* clean (0001) surface of ruthenium, surface Ru atom (bonded to 9 Ru, and to N and Ti of the adsorbate; 0.1 Å above the adsorbate-free surface's top heavy atom; one of 2 alike) beside the adsorbed product of the step Ti(NMe2)4 → Ti(NMe2)3* + NMe2*, areal coverage of 0.99 per square nanometer: r2SCAN+rVV10 (remark: the product may have lower forms) shortest bond length Ru-Ru 2.64 Å, longest bond length Ru-Ru 2.86 Å, bond length Ru-N (to the adsorbate) 2.18 Å, bond length Ru-Ti (to the adsorbate) 2.72 Å